Calculated properties

## Zr3Sb4 (space group I4/mmm)
DFT (r2SCAN) results
E$_{f}$: -0.6 eV per atom

## CdMgSe$_{2}$ (space group Cmc2$_{1}$, No. 36)
DFT (r2SCAN) results
E$_{f}$: -1.0 eV per atom

## Hf$_{4}$N$_{3}$ (space group C2/m, No. 12)
DFT (LDA) results
remark: doubtful: it includes the strain energy of another functional's geometry
E$_{f}$: -2.0 eV per atom

## La2YSbP (space group Pmc21)
vdW-DF3-opt1 results
remark: doubtful: it includes the strain energy of another functional's geometry
E$_{f}$: -1.2 eV per atom

## Pt$_{3}$Ni$_{5}$ (space group P4/mmm, No. 123)
WC results
remark: doubtful: it includes the strain energy of another functional's geometry
E$_{f}$: 0.0 eV per atom

## CdZn$_{7}$O$_{8}$ (space group P3m1, No. 156)
MS0 results
remark: doubtful: it includes the strain energy of another functional's geometry
E$_{f}$: -1.4 eV per atom

## Sr2FePbO6 (space group I4/m)
DFT (r2SCAN) results
remark: not the ground state
E$_{f}$: -2.1 eV per atom

## Co$_{2}$Ni$_{2}$CuAl$_{5}$ (space group P2/m, No. 10)
r2SCAN+rVV10 results
remark: doubtful: it includes the strain energy of another functional's geometry
E$_{f}$: -0.5 eV per atom

## Cr$_{3}$MnSe$_{8}$ (space group R-3m, No. 166)
r2SCAN+rVV10 results
E$_{f}$: -0.7 eV per atom

## Bi4P3Se (space group Pm)
DFT (PBEsol) results
E$_{f}$: 0.0 eV per atom

## CsNa2PSe4 (space group I-42m)
DFT (LDA) results
E$_{f}$: -0.8 eV per atom

## BaCaMg$_{4}$P$_{4}$ (space group Cmme, No. 67)
DFT (r2SCAN) results
E$_{f}$: -1.0 eV per atom